Simulation summary

When an O atom (bonded to 1 In, 1 Ga and 1 Zn; 3.76 Å from the defect) at interstitial H (charge -1; as H on metal; nearest metals Zn at 1.6 Å, Ga at 1.7 Å, Zn at 3.0 Å, Ga at 3.2 Å and In at 3.3 Å) in amorphous InGaZnO4 generated with a cooling rate of 3 K/ps is calculated with LAK on r²SCAN geometries (remark: such values missed their lab check; a learned potential made the glass; usually not the lowest form at this charge), the ¹⁷O NMR quadrupolar coupling parameter C_Q is 5.97 MHz.

We ran harmonic transition-state theory on optB88-vdW//rev-vdW-DF2 on the reaction TiCpCl3* → Ti(cyclo[CCHCHCHCH])Cl3* + H* on Si-terminated C49-TiSi2(021) (axes a < c < b) (remark: the same calculation in rev-vdW-DF2 missed its lab check on barriers; an adsorbed state has a lower form, perhaps behind a barrier; further bonds break past the saddle) and found that its base-10 logarithm of the forward reaction rate constant in s⁻¹ at 200 °C is 3.5, its base-10 logarithm of the forward reaction rate constant in s⁻¹ at 300 °C is 5.0 and its base-10 logarithm of the forward reaction rate constant in s⁻¹ at 400 °C is 6.0.

We ran HSE06 on r²SCAN geometries on a Ga atom (bonded to 4 O at 1.81 to 1.88 Å) (the higher in coupling of 2 such) in amorphous In-Ga-Zn oxide (In:Ga:Zn = 3:2:1) (defect-free, quenched sample 4) (remark: such values missed their lab check; a learned potential made the glass) and found that its quadrupole interaction constant C_Q of the ⁷¹Ga nucleus is 13.1 MHz.

We ran r²SCAN on HSE06 geometries on S on Si's site next to Te on Si's site in diamond cubic Si (Fd-3m) (charge +1, spin 1/2, about Cs symmetry) (remark: probably depends on the cell's size; sensitive to the k-mesh) and found that its net spin magnetization summed over all S sites is 0.03 electrons, its net spin magnetization summed over all Si sites is 0.96 electrons and its net spin magnetization summed over all Te sites is 0.01 electrons.

We ran r2SCAN on vacancy-mediated Hf diffusion in TiRu (Pm-3m) (on the Ti sublattice, in a pair with one Ti vacancy) and found that its QTAIM charge of Hf in the ground-state configuration is 1.52 e, its magnetic moment of Hf in the lowest-energy state is 0 μB, its defect relaxation volume in the ground state is -1.1 Å3, its shortest Hf–Ru interatomic distance in the most stable configuration is 2.66 Å and its shortest Hf–Ti interatomic distance in the most stable configuration is 3.09 Å.

We ran r²SCAN molecular dynamics on the recoil ejection of W from the surface of initially bare W(110), then modified (added H: 10.6 per nm²) (kick along the outward normal to the W atom, which has 10 W-W and 3 W-H bonds to the surface and lies 1.06 Å below the highest atom, 0.85 nm² cell at 0 K, one trajectory after a recoil of 11.64 eV) and found that its site-projected magnetic moment of the W (atomic spheres) at 161.51 fs is 4.38 μB, its site-projected magnetic moment of the W (atomic spheres) at 208.18 fs is 4.49 μB and its site-projected magnetic moment of the W (atomic spheres) at 261.05 fs is 4.54 μB.

We ran RPBE ΔSCF on r²SCAN+rVV10 geometries on a Cl atom (bonded to Hf) of intact adsorbed HfCl4 on bare Pt(111) (coverage 0.94 per nm²) (remark: not checked against measurements; a charge-transfer final state, so the main line may lie higher) and found that its Cl 2p3/2 BE shift (after adding the work function of the surface without adsorbates, reference: Cl attached to Hf in HfCl4 vapor) is -2.38 eV.

We ran r²SCAN-D4/SMD//B3LYP-D4 on the aqueous cleavage of the Si-As bond of SiH2(OH)-AsH2 (a cluster model of arsenic-doped silicon) by water (helped by NH3) (3 additional explicit water molecules, 1 M etchant, associative pathway, not the lowest path found) (remark: this method missed its lab check) and found that its ΔG‡ at 25 °C (maximum rise in G from the reactants or any prior minimum) is 50.2 kJ mol⁻¹.

When an N vacancy near the interface of Si3N4 on the polar faces of Al0.25Ga0.75N (5.8 Å into the Al0.25Ga0.75N from interface 2, the N face, (000-1), of Al0.25Ga0.75N against Si3N4, total charge +2, reaction: H in the N vacancy → the vacancy + H on a nearby anion) is calculated with r2SCAN (remark: one path at one site in one model; the products have a lower arrangement; not checked against measurements), the E_TS − E_FS is 0.64 eV and the E_FS − E_IS is 1.52 eV.

When a Ru atom (bonded to H and 10 C) of intact adsorbed (benzene)(1,3-cyclohexadiene)ruthenium on dried a-SiO2 with strained, exposed Si atoms and 1.4 free OH groups per nm² (adsorbed at a surface density of 0.69 × 10¹⁴ per cm²) is calculated with r²SCAN ΔSCF on r²SCAN+rVV10 geometries (remark: not checked against measurements; one small patch, and a learned potential made the glass; the surface is metastable, as it has a lower form; less sure for a transition metal in a compound), the core-level Ru 3d5/2 binding-energy shift (relative to Ru bonded to 10 C in gaseous Ru(C6H6)(chd)) is 2.47 eV, the initial-state part of the Ru 3d5/2 shift (relative to Ru bonded to 10 C in gaseous Ru(C6H6)(chd)) is 3.02 eV and the final-state (screening) part of the Ru 3d5/2 shift (relative to Ru bonded to 10 C in gaseous Ru(C6H6)(chd)) is -0.55 eV.

When F on O's site next to a vacancy of Mg in MgO (Fm-3m) (charge +1, spin 1, about Cs symmetry, nucleus: O with 6 Mg at 2.06 to 2.14 Å, 2.94 Å from the atom with the most spin, mean of 3 alike) is calculated with HSE06 (remark: HSE06, which gave the structure, may spread the hole too far), the ¹⁷O Fermi contact term is -1.02 MHz, the anisotropic ¹⁷O hyperfine coupling constant b (A∥ = a + 2b) is -2.61 MHz, the eQV_zz/h at the ¹⁷O nucleus is -0.73 MHz, the asymmetry parameter η is 0.54, the Voronoi atomic spin population ρ is 0.029 electrons and the net s-electron spin within the atom's projector augmented-wave sphere is 0.001 electrons.

We ran HSE06 on C on O's site in HfZrO4 (Pc) (on the O site with 2 Hf + 2 Zr neighbours at a mean 2.19 Å, net spin 0 μB at charge +4 and 1 μB at charge +3, in a metastable form at charge +4) (remark: it has rearranged away from the named sites) and found that its (+4/+3) level relative to the valence band maximum is 2.48 eV and its (+4/+3) level's depth below the conduction band minimum is 3.14 eV.

We ran r2SCAN on an O atom (bonded to 4 In; to 3 In without the defect; 3.94 Å from the defect) at an O vacancy (charge +2; the missing O was bonded to 4 In; nearest metals In at 2.1 Å, In at 2.4 Å, In at 2.6 Å, In at 3.1 Å and In at 3.1 Å) in amorphous In-Zn mixed oxide with a molar In-to-Zn ratio of 5:1 (remark: such values missed their lab check; a learned potential made the glass) and found that its ¹⁷O NMR quadrupolar coupling parameter C_Q is -2.28 MHz and its electric field gradient asymmetry parameter is 0.66.

When Re at the Si position (Re_Si) in TiSi (titanium monosilicide) (Pnma) (element-rich limits at μ_i = μ_i(pure element) or where a vacancy formation energy reaches zero, other compounds neglected) is calculated with r2SCAN (remark: not checked against measurements), the solution energy of Re under Ti-rich conditions, relative to bulk Re is 0.80 eV and the solution energy of Re under Si-rich conditions, relative to bulk Re is 2.41 eV.

We ran RPBE on r²SCAN geometries on Sn interstitial in a-TiB2 (initial guess: largest voids, structure relaxed, mean across sites) (remark: the same calculation in r2SCAN missed its lab check; a learned potential made the glass; the glass settled further at some sites; single hops understate the barrier to diffusion) and found that its minimum migration energy for one hop is 2.98 eV.

We ran r2SCAN on Mn replacing Si at the Σ11 (113)[1-10] STGB in fluorite-structure NiSi2 (optimal segregation site, A = 0.72 nm² per solute atom) and found that its nearest Si neighbor distance of the Mn solute is 2.38 Å, its nearest Ni neighbor distance of the Mn solute is 2.52 Å, its atoms-in-molecules (AIM) charge of the Mn solute atom is 0.76 e, its Hirshfeld-partitioned magnetic moment of solute Mn is 3.53 μB and its V_Vor(Mn solute) is 15.1 Å3.

When one triplet O2 molecule in vitreous Na2Si2O5 (at one cell's bottleneck, in a ring of 2 Na, 5 Si and 7 O atoms, centred 2.02 Å from the nearest atom of the undisturbed glass, closest contact O to O 2.37 Å) is calculated with rev-vdW-DF2 on r²SCAN+rVV10 geometries (remark: not checked against measurements; a learned potential made the glass; bonds of the glass change; the search can miss sites where the gas takes an electron or reacts; a lower path may be missing), the E_a for permeation (highest transition state on the easiest route through the glass vs. the free gas) is 1.75 eV and the diffusion barrier (highest point on the lowest-barrier path through the glass, relative to the lowest-energy site) is 1.88 eV.

When an O vacancy near the interface of amorphous La2O3 on amorphous SiO2 (6.1 Å into the amorphous La2O3 from interface 1, at a site bonded to 4 La) is calculated with r2SCAN (remark: one site in one model; a nearby site is lower; a lower state of another sort isn't counted; includes a wider rearrangement of the stack; not converged with the cell's size; a lower structure may be missing; the same calculation in HSE06 missed its lab check), the (+2/+1) charge transition level above the VBM of amorphous La2O3 is 2.58 eV.

We ran ωB97X-D3(BJ) on the gas-phase abstraction Cu(P(CH3)3)(acac) + H → Cu(P(CH2)(CH3)2)(acac) + H2 (acac: acetylacetonate) and found that its activation entropy at 298 K and 1 bar relative to the separated reactants on the doublet surface is -89.9 J/(mol K) and its change in zero-point energy on going from the free reactants to the doublet transition state is -6.3 kJ mol⁻¹.

When an extra Be atom in porous organosilicate glass (SiCOH) with two methyl groups to three Si (charge +1, Fermi level at mid-gap, mean over cells' lowest sites) is calculated with r²SCAN+rVV10 on r²SCAN geometries (remark: not checked against measurements; the glass is a bond-switching model), the dissolution energy relative to bulk Be is 1.94 eV and the solution energy referenced to the isolated Be atom is -1.94 eV.

When Hf at the Al position (Hf_Al) in theta-aluminum(III) oxide (aluminum site having 6 oxygen neighbours, mean distance 1.93 Å, excess of spin-up over spin-down worth 1 μB at charge 0 and 0 μB at charge -1) is calculated with r2SCAN (remark: such values missed their lab check), the FWHM at 0 K of the luminescence from hole capture by a centre of charge -1 is 0.73 eV.

We ran harmonic transition-state theory on optB88-vdW//rev-vdW-DF2 on the reaction Sc(Me-amd)Cp2* → Sc(Me-amd)(Cp)* + (Cp)* on Al/Sc-terminated Al3Sc(111) precovered with 15.3 Al per nm² (2.03 nm² cell, Me-amd: N,N'-dimethylacetamidinate) (remark: the same calculation in rev-vdW-DF2 missed its lab check on clean surfaces' barriers; the surface itself rearranges; the layer rearranges into a higher form than its reference, and a lower one may exist; the path may rise further; only an estimate, as no saddle converged; may be too fast, as any rise to the separated fragments isn't counted) and found that its base-10 logarithm of the forward reaction rate constant in s⁻¹ at 200 °C is 2.6, its base-10 logarithm of the forward reaction rate constant in s⁻¹ at 300 °C is 4.2, its base-10 logarithm of the forward reaction rate constant in s⁻¹ at 400 °C is 5.3 and its log10 γ at 300 °C, γ = reaction probability per gas-surface collision is -4.0.

When an ordered monolayer of the thiol C10H5F17S (R-SH → RS* + ½ H2, R = 1H,1H,2H,2H-perfluorodecyl) on bare θ-TaN(0001), ending in Ta (3.36 molecules per nm², 1 per cell) is calculated with BEEF-vdW on rev-vdW-DF2 geometries (remark: not checked against measurements), the substrate work function before coating is 5.26 eV.

We ran HSE06-D3(BJ) on r²SCAN+rVV10 geometries on monolayer ZrSe2 on a polar monolayer of α-In2Se3-type Ga2Se3 (1×1 on 1×1 cells, the polar layer strained to fit, the polar layer's dipole away from ZrSe2, which lies on its sixfold side) (remark: not checked against measurements) and found that its electric potential of the vacuum above relative to the vacuum below is -1.307 V.

We ran ωB97X-D3(BJ) on gaseous Pt(C2Me2)(CO)2⁺ (doublet, cation of: (2-butyne)dicarbonylplatinum) and found that its ZPVE is 2.759 eV.

When a free-standing 0.45 nm thick (100) film of OsAl (Pm-3m) (3 atomic layers, both faces Al-terminated) is calculated with r2SCAN (remark: the relaxation wasn't fully converged; magnetic here, unlike the bulk, perhaps spuriously), the separation of atomic planes 1 and 2 from the top after relaxation is 1.388 Å and the separation of atomic planes 2 and 3 from the top after relaxation is 1.388 Å.

We ran r²SCAN + T-matrix and Boltzmann transport on Se at the O position (Se_O) in β-gallium sesquioxide (threefold-coordinated O site with two octahedral Ga neighbors, charge state +2, Se relaxed off-site, no free-carrier scattering, 1×10²⁰ defects/cm³) (remark: this method missed its lab check on dopants that give free carriers) and found that its avg. phonon-defect scattering rate (ΔM only, f = 1.5 THz) is 0.39 ns⁻¹, its avg. phonon-defect scattering rate (ΔM only, f = 2 THz) is 1.7 ns⁻¹, its avg. phonon-defect scattering rate (ΔM only, f = 3 THz) is 21 ns⁻¹, its avg. phonon-defect scattering rate (ΔM only, f = 4 THz) is 27 ns⁻¹ and its avg. phonon-defect scattering rate (ΔM only, f = 6 THz) is 26 ns⁻¹.

When the Mg–S complex (Mg_C–S_C) in diamond (carbon) (charge +1, spin 1/2, about C3v symmetry, nucleus: C with 4 C at 1.50 to 1.60 Å and 1 Mg at 1.95 Å, 1.59 Å from the atom with the most spin, mean of 3 alike) is calculated with r²SCAN on HSE06 geometries (remark: in a test radical the isotropic part was over 25% off the all-electron value), the isotropic ¹³C hyperfine coupling constant is -1.36 MHz and the ¹³C anisotropic hyperfine parameter b (A∥ = a + 2b) is 3.05 MHz.

When the Ga–Te complex (Ga_As–Te_As) in ZB gallium monoarsenide (charge 0, spin 1/2, about Cs symmetry, nucleus: Ga with 1 Ga at 2.39 Å, 2 As at 2.44 Å and 1 Te at 2.77 Å, 2.39 Å from the atom with the most spin) is calculated with r²SCAN on HSE06 geometries (remark: the isotropic part lacks core polarization; in a test radical the isotropic part was over 25% off the all-electron value), the gallium-69 contact hyperfine constant is 216 MHz and the b(⁶⁹Ga) (axial hf term, A∥ = a + 2b) is 13.5 MHz.

When the reaction SbH2* → SbH* + H* (decomposition of an adsorbed fragment; the group's H moves to a surface Ge atom that is bonded to its site, and its Sb atom bonds to a surface Ge atom that is bonded to its site) at neighbouring atoms of two dimers in one row (Ge-SbH2 and Ge-H) on otherwise adsorbate-free Ge(001)-(2×1) (2.56 nm² simulation cell) is calculated with r²SCAN+rVV10 (remark: a state with two lone dangling bonds may have a lower, spin-polarized form), the new H-Ge bond length in the product is 1.55 Å and the new Sb-Ge bond length in the product is 2.68 Å.

When anatase TiO2 with 1 Ti replaced by Zn plus 1 Zn interstitial per 16 f.u. (most stable arrangement identified, unstressed, Pmm2 (No. 25), ideal anatase frame with a ≤ b) is calculated with LDA (remark: not checked against measurements; functionals give different space groups; the cell is polar, so this may be a frozen ferroelectric's response; includes local shifts around the defects), the point-charge polarization with formal ionic charges is 3.6 μC/cm².

We ran rev-vdW-DF2 on an ordered monolayer of the alkyne C14H26 (R-C≡CH → RCC* + ½ H2, R = dodecyl) on clean RuAl(110) (remark: this kind of calculation missed its lab check; r2SCAN+rVV10's magnetism here may be an artefact) and found that its surface density that minimises the energy per adsorbed molecule (3.19, 3.99 and 5.32 compared) is 3.99 molecules/nm².